{"compound": "Mg2CdZnO4", "space_group": "I-42m", "method": "ensemble Monte Carlo (on r2SCAN's valleys corrected by HSE06)", "remark": "still rising where the simulation ends", "maximum drift velocity of electrons [10⁷ cm/s]": 2.57}
{"compound": "Ag2CdGeS4", "space_group": "I-4", "system": "bands: hse06, direction: fastest, kelvin: 300, field: 100, length: 50, height: 0.67", "method": "ensemble Monte Carlo (on r2SCAN's valleys corrected by HSE06, with an input set by hand)", "remark": "with an input chosen by hand", "maximum drift velocity of electrons [10⁷ cm/s]": 1.64, "field at which electrons reach 90% of their maximum velocity [kV/cm]": 34, "field at the electrons' peak velocity [kV/cm]": 47, "fall of the electrons' velocity between the field of its maximum and twice that field [%]": 29, "drift velocity of electrons at 100 kV/cm [10⁷ cm/s]": 1.11, "mean energy of electrons at 100 kV/cm [eV]": 0.514}
{"compound": "SrAs2O6", "space_group": "P-31m", "method": "ensemble Monte Carlo (on r2SCAN's valleys corrected by HSE06)", "maximum drift velocity of electrons [10⁷ cm/s]": 1.82, "field at which electrons reach 90% of their maximum velocity [kV/cm]": 540, "electron mobility along the field by Monte Carlo [cm²/(V s)]": 100, "mean energy of electrons at 300 kV/cm [eV]": 0.079, "mean velocity of electrons over their first 50 nm at 300 kV/cm [10⁷ cm/s]": 1.276, "drift velocity of electrons at 300 kV/cm [10⁷ cm/s]": 1.30}
{"compound": "K3GaP2", "space_group": "No. 72", "system": "bands: hse06, direction: fastest, kelvin: 300, field: 100, length: 50, mass: 0.35", "method": "ensemble Monte Carlo (on r2SCAN's valleys corrected by HSE06, with an input set by hand)", "remark": "with an input chosen by hand", "maximum drift velocity of electrons [10⁷ cm/s]": 0.89, "field at which electrons reach 90% of their maximum velocity [kV/cm]": 120, "field at the electrons' peak velocity [kV/cm]": 160, "fall of the electrons' velocity between the field of its maximum and twice that field [%]": 26, "drift velocity of electrons at 100 kV/cm [10⁷ cm/s]": 0.73, "mean energy of electrons at 100 kV/cm [eV]": 0.089}